Computed values

Within r2SCAN, MgIrB (P-6m2, #187) is found to have a NN Ir–B separation of 2.02 Å and a NN Mg–Ir separation of 2.85 Å.
Cs2Er2PaS6 (C2/m, #12) was studied in r2SCAN+rVV10, where its NN Er–S separation equals 2.72 Å, its NN Pa–S separation equals 2.74 Å and its NN Cs–S separation equals 3.48 Å.
Within r2SCAN+rVV10, Ac4B4Br5 (C2/m) is found to have a B–B nearest-neighbor distance of 1.61 Å, a NN Ac–B separation of 2.75 Å and a NN Ac–Br separation of 3.16 Å.
Sb3Te2 (R-3m, #166) was studied in r2SCAN+rVV10, where its Sb–Sb nearest-neighbor distance equals 2.91 Å and its NN Sb–Te separation equals 3.06 Å.
LaSc2Co9 (R-3m, #166) was studied in r2SCAN, where its Co–Co nearest-neighbor distance equals 2.39 Å, its NN Sc–Co separation equals 2.83 Å and its NN La–Co separation equals 2.88 Å.
YPd6Au6 (Immm) was studied in r2SCAN, where its Pd–Pd nearest-neighbor distance equals 2.69 Å, its NN Pd–Au separation equals 2.72 Å and its NN Y–Au separation equals 3.00 Å.
Within r2SCAN, Ca5Mg3 (P4/mmm, #123) is found to have a NN Ca–Mg separation of 3.43 Å.
CsBa2(N3)5 (Pnma) was studied in r2SCAN, where its N–N nearest-neighbor distance equals 1.17 Å, its NN Ba–N separation equals 2.83 Å and its NN Cs–N separation equals 3.15 Å.
Within r2SCAN+rVV10, C7H7ClCuNO2 (P21/c) is found to have a NN Cu–Cl separation of 2.27 Å.
CaTiO3 (P4mm, #99) was studied in r2SCAN, where its NN Ti–O separation equals 1.79 Å and its NN Ca–O separation equals 2.43 Å.
Within r2SCAN, La2RhAuGa (P21/m, #11) is found to have a NN Rh–Ga separation of 2.50 Å, a NN Au–Ga separation of 2.72 Å and a NN La–Rh separation of 2.89 Å.
YIrP (P213, #198) was studied in r2SCAN, where its NN Ir–P separation equals 2.27 Å and its NN Y–P separation equals 2.87 Å.
Within r2SCAN, WCr4Pt (F-43m) is found to have a Cr–Cr nearest-neighbor distance of 2.35 Å, a NN Cr–Pt separation of 2.79 Å and a NN W–Cr separation of 2.79 Å.
Within r2SCAN, Zr2TiNi2Pd2As4 (Pm, #6) is found to have a NN Ni–As separation of 2.36 Å, a NN Pd–As separation of 2.51 Å, a NN Ti–As separation of 2.56 Å and a NN Zr–As separation of 2.75 Å.
MnS2 (Pmn21) was studied in r2SCAN+rVV10, where its NN Mn–S separation equals 2.33 Å.
Within r2SCAN+rVV10, KLiGeCl4 (P21/m, #11) is found to have a NN Li–Cl separation of 2.25 Å, a NN Ge–Cl separation of 2.32 Å and a NN K–Cl separation of 3.21 Å.